- reaction AlCpCl2* → AlCpCl* + Cl* on Al-terminated Al3Ta(110): optB88-vdW//rev-vdW-DF2 (remark: this method puts whole depositions too far uphill) reaction energy with each species adsorbed separately 0.49 eV
- gas-phase dissociation SiMe3(O2CH) → SiMe2(O2CH) + CH3: CCSD(T)//ωB97X-D3(BJ) (remark: not checked against measurements) BDE(0 K) 3.94 eV
- SiH(NMe2)3 adsorbed on amorphous HfO2 with 6.7 OH per nm², coverage 0.84 per nm², intact: HSE06-D3//r2SCAN+rVV10 (remark: not checked against measurements; one small patch, and a learned potential made the glass) E_ads (negative for stable adsorption) -1.42 eV
- gaseous AsH, name: arsenic monohydride: ωB97M-V//ωB97X-D3(BJ) As 4p component of the MO emptied upon vertical ionization 99 %, √⟨r²⟩ of the orbital emptied upon vertical ionization 1.4 Å